According to r2SCANh, ferric antimonate (FeSbO4) (space group I4_1md, No. 109) has a theoretical band gap of 2.47 eV.
According to PBE force theorem, MnBe2 (space group P6_3/mmc, No. 194) (transition: Néel) has a Curie-Weiss temperature by the force theorem of -242 K.
According to r2SCAN+U, LiNi3Ti2O9 (space group P1, No. 1) has a density of 4.90 g/cm³ and an energy above competing phases of 90 meV/atom.
At the r²SCAN level, LuAlB2O6 (space group C2/c) shows a net moment of 0.00 μB/atom.
At the HSE06 level, Y2Se2S (space group P2_1/m, No. 11) shows a volume of 28.0 Å³/atom.
At the r²SCAN level, Eu3AsN (space group Pm-3m, No. 221) shows a largest atomic moment of 6.64 μB, a magnetisation of 2.06 T, a size of the spin polarisation at Fermi level of 97 % and a lead of parallel spins over the best other order of 54 meV per magnetic atom.
According to r²SCAN, iron tetrapolyvanadate (Fe2V4O13) (space group P4/m, No. 83) has a largest atomic moment of 3.50 μB, a magnetisation of 0.00 T and a lead of parallel spins over the best other order of -264 meV per magnetic atom.
At the HSE06 level, Li2MnO2 (space group P-3m1, No. 164) shows a theoretical least direct gap of 4.40 eV.
At the r2SCAN+rVV10 level, TiSCl (space group Pmmn, No. 59) shows an energy of formation of -1.79 eV/atom.
At the r²SCAN level, CuZn2GaS4 (space group I-4, No. 82) shows a net moment of 0.00 μB/atom.
According to r2SCAN+rVV10, Mn2Be4C3 (space group P-3m1, No. 164) has a volume of 8.3 Å³/atom.
According to r²SCAN, Li2Ba(O2)2 (space group I-42d) has a density of 3.77 g/cm³ and a cohesive energy of 3.98 eV/atom.